Computed values

We ran r2SCAN on Nb on Ag's site at the coherent twin boundary on (111) in Ag in Fm-3m and found that its magnetic moment of Nb at the site nearest the fault plane is 1.59 μB and its magnetic moment of Nb far from the fault is 1.45 μB.